DFT results

Within LDA, a neutral V_Se center (site 3 of 3) in monoclinic Cu2GeSe3 (Cc, #9) (36-atom cell) is found to have a theoretical HOMO-LUMO gap of 0.064 eV.

Within HSE06, an In_Cd center (site 6 of 8) in monoclinic Cd8Se3Te5 (Pm, #6) (6.25% In) is found to have a theoretical HOMO-LUMO gap of 0.000 eV.

Within LDA, a neutral Si vacancy (site 1 of 4) in SiGe (P3m1) (32-atom cell) is found to have a theoretical HOMO-LUMO gap of 0.000 eV.

An As_Se center in monoclinic Sn4S5Se2Te (Cm, #8) (1 in 4) was studied in HSE03, where its theoretical HOMO-LUMO gap equals 0.000 eV.

A Se_N center (site 2 of 8) in monoclinic Si3Ge3N8 (Pm, #6) (12.5% Se) was studied in r2SCAN, where its theoretical HOMO-LUMO gap equals 0.000 eV.

Au substituting for Hg in Cd3Hg3S3Te2Se (P31m) (1 in 9) was studied in BLYP+D3(BJ), where its theoretical HOMO-LUMO gap equals 0.000 eV.

A neutral Se interstitial in Mo2S3Se (P3m1) (24-atom cell) was studied in rev-vdW-DF2, where its theoretical HOMO-LUMO gap equals 0.000 eV.

Te substituting for Br in SiPBr (Ima2) (1 in 10) was studied in LDA, where its theoretical HOMO-LUMO gap equals 0.135 eV.